According to RPBE, CsRbSnFI5 (space group Imm2) has a computed smallest direct gap of 0.794 eV.
At the WC level, rhombohedral aluminum carbide (+1.5% isotropic strain within the (0001) plane) shows a computed smallest direct gap of 1.917 eV.
At the DFT (PBE) level, GaAlN2 (space group P3m1) (+3.6% uniaxial strain along [1-100]) shows a computed smallest direct gap of 2.367 eV.
At the PBE+SOC level, CuPt-ordered GaP0.5As0.5 (space group R3m) (with the lattice vectors of Al2PAs) shows a computed smallest direct gap of 0.875 eV. When GaP0.5As0.5 (alloy, F-43m) is measured, the smallest direct gap is 2.04 eV (polycrystal, 1e+17 carriers per cm³, 300 K, electroreflectance).
At the PBE0 level, AlB2N2P (space group Amm2) shows a computed smallest direct gap of 2.223 eV.
At the RPBE level, cubic barium titanate (+0.8% isotropic strain within the (001) plane) shows a computed smallest direct gap of 1.883 eV. In the lab, unstrained BaTiO3 (Pm-3m) shows a band gap of 3.41 eV (thermal gap from high-temperature equilibrium conductivity (above 600 C), conductivity minimum vs PO2).
According to r2SCAN meta-GGA, alpha-gallium oxide has a computed smallest direct gap of 3.683 eV. In the lab, it shows a smallest direct gap of 5.3 eV (α (corundum)).
At the HSE06@PBE level, SnMgO2 (space group P4/nmm) shows a computed smallest direct gap of 2.388 eV.